compound, case, theory, remark, result
"acetylacetone (enol) adsorbed on hydroxylated monoclinic HfO2(-111), with 2.3 terminal OH and 2.3 bridging OH per nm²", "coverage 0.76 per nm², intact", r2SCAN+rVV10, "at best metastable, as a reacted form is lower in r2SCAN+rVV10; a bond of the surface opens", surface distortion energy 3.05 eV; molecular deformation energy on adsorption 2.71 eV; interaction energy of the strained adsorbate and surface in the distortion/interaction analysis -7.28 eV; Ec^nl contribution to E_ads -0.53 eV
H2S on amorphous Al2O3 (7.2 F per nm²), "coverage 0.90 per nm², intact", r2SCAN+rVV10, "one small patch, and a learned potential made the glass; the surface is metastable, as it has a lower form; a bond of the surface opens", surface distortion energy 0.46 eV; molecular deformation energy on adsorption 0.01 eV; interaction energy of the strained adsorbate and surface in the distortion/interaction analysis -1.37 eV; Ec^nl contribution to E_ads -0.13 eV; ΔZPE_ads 0.10 eV; maximum harmonic frequency of the adsorbate 2687 1/cm
Mo(C6H6)2 adsorbed at the bare (110) facet of RuO2, "coverage 0.85 per nm², intact", r2SCAN+rVV10, "partly dissociated, with a bond stretched by over 18%; the slab's magnetism is unchecked; the slab's magnetism is probably much exaggerated; at best metastable, as a reacted form is lower in r2SCAN+rVV10", surface distortion energy 1.06 eV; molecular deformation energy on adsorption 5.96 eV; interaction energy of the strained adsorbate and surface in the distortion/interaction analysis -9.02 eV; Ec^nl contribution to E_ads -0.95 eV
(3-aminopropyl)triethoxysilane adsorbed on amorphous SiO2 with 4.1 Si-CH3 per nm², "coverage 0.69 per nm², intact", r2SCAN+rVV10, "one small patch, and a learned potential made the glass", surface distortion energy 0.07 eV; molecular deformation energy on adsorption 0.08 eV; interaction energy of the strained adsorbate and surface in the distortion/interaction analysis -1.01 eV; Ec^nl contribution to E_ads -0.67 eV
"BF3 on a clean silicon (100) surface, p(2×2) reconstruction with asymmetric (buckled) dimers", "coverage 0.85 per nm², intact", r2SCAN+rVV10, "at best metastable, as a reacted form is lower in r2SCAN+rVV10", surface distortion energy 0.04 eV; molecular deformation energy on adsorption 0.77 eV; interaction energy of the strained adsorbate and surface in the distortion/interaction analysis -1.15 eV; Ec^nl contribution to E_ads -0.14 eV; ΔZPE_ads -0.02 eV; maximum harmonic frequency of the adsorbate 1280 1/cm
AlCl3/(2×1)-O/W(110) with half a monolayer of threefold-site O, "coverage 0.88 per nm², intact", r2SCAN+rVV10, "at best metastable, as a reacted form is lower in r2SCAN+rVV10", surface distortion energy 0.33 eV; molecular deformation energy on adsorption 0.90 eV; interaction energy of the strained adsorbate and surface in the distortion/interaction analysis -3.18 eV; Ec^nl contribution to E_ads -0.48 eV; ΔZPE_ads 0.03 eV; maximum harmonic frequency of the adsorbate 707 1/cm
"Ru(EtCp)2 adsorbed on fluorinated β-Ga2O3(010), with 2.9 terminal F and 8.7 bridging F per nm²", "coverage 0.73 per nm², intact", r2SCAN+rVV10, "the surface is metastable, as it has a lower form; a bond of the surface opens", surface distortion energy 3.00 eV; molecular deformation energy on adsorption 0.69 eV; interaction energy of the strained adsorbate and surface in the distortion/interaction analysis -5.58 eV; Ec^nl contribution to E_ads -0.84 eV
"(2,4-dimethylpentadienyl)(ethylcyclopentadienyl)ruthenium adsorbed on β-Si3N4(0001) with 6.0 NH2 and 6.0 NH per nm²", "coverage 0.67 per nm², intact", r2SCAN+rVV10, -, surface distortion energy 0.01 eV; molecular deformation energy on adsorption 0.03 eV; interaction energy of the strained adsorbate and surface in the distortion/interaction analysis -0.76 eV; Ec^nl contribution to E_ads -0.50 eV
TiCl4 adsorbed at the bare (100) facet of TiN, "coverage 0.86 per nm², intact", r2SCAN+rVV10, -, surface distortion energy 0.93 eV; molecular deformation energy on adsorption 3.10 eV; interaction energy of the strained adsorbate and surface in the distortion/interaction analysis -8.42 eV; Ec^nl contribution to E_ads -0.67 eV; ΔZPE_ads 0.03 eV; maximum harmonic frequency of the adsorbate 600 1/cm
"WOCl4 adsorbed on Ru(0001), with a quarter layer of O in hcp hollows (2×2)", "coverage 0.99 per nm², intact", r2SCAN+rVV10, "at best metastable, as a reacted form is lower in r2SCAN+rVV10", surface distortion energy 0.33 eV; molecular deformation energy on adsorption 2.77 eV; interaction energy of the strained adsorbate and surface in the distortion/interaction analysis -6.17 eV; Ec^nl contribution to E_ads -0.87 eV; ΔZPE_ads 0.01 eV; maximum harmonic frequency of the adsorbate 831 1/cm
RuCp2 adsorbed on a free monolayer of WSe2, "coverage 0.66 per nm², intact", r2SCAN+rVV10, -, surface distortion energy 0.00 eV; molecular deformation energy on adsorption 0.00 eV; interaction energy of the strained adsorbate and surface in the distortion/interaction analysis -0.47 eV; Ec^nl contribution to E_ads -0.39 eV
"SiF4 adsorbed on hydroxylated m-ZrO2(-111), 4.5 bridging OH nm⁻²", "coverage 0.75 per nm², intact", r2SCAN+rVV10, a bond of the surface opens, surface distortion energy 1.50 eV; molecular deformation energy on adsorption 4.10 eV; interaction energy of the strained adsorbate and surface in the distortion/interaction analysis -8.10 eV; Ec^nl contribution to E_ads -0.33 eV; ΔZPE_ads 0.03 eV; maximum harmonic frequency of the adsorbate 855 1/cm
RuO4 adsorbate on a substrate-free MoS2 monolayer, "coverage 0.72 per nm², intact", r2SCAN+rVV10, -, surface distortion energy 0.00 eV; molecular deformation energy on adsorption 0.01 eV; interaction energy of the strained adsorbate and surface in the distortion/interaction analysis -0.40 eV; Ec^nl contribution to E_ads -0.26 eV; ΔZPE_ads 0.01 eV; maximum harmonic frequency of the adsorbate 983 1/cm
HNMe2 adsorbed on bare GaAs(110), "coverage 0.74 per nm², intact", r2SCAN+rVV10, -, surface distortion energy 0.24 eV; molecular deformation energy on adsorption 0.04 eV; interaction energy of the strained adsorbate and surface in the distortion/interaction analysis -1.80 eV; Ec^nl contribution to E_ads -0.28 eV
pyridine adsorbed on bare rutile SnO2(110), "coverage 0.78 per nm², intact", r2SCAN+rVV10, -, surface distortion energy 0.31 eV; molecular deformation energy on adsorption 0.04 eV; interaction energy of the strained adsorbate and surface in the distortion/interaction analysis -2.41 eV; Ec^nl contribution to E_ads -0.37 eV
"acetylacetone (enol) adsorbed on 4H-SiC(0001), with one H on each top Si atom", "coverage 1.02 per nm², intact", r2SCAN+rVV10, -, surface distortion energy 0.00 eV; molecular deformation energy on adsorption 0.00 eV; interaction energy of the strained adsorbate and surface in the distortion/interaction analysis -0.39 eV; Ec^nl contribution to E_ads -0.31 eV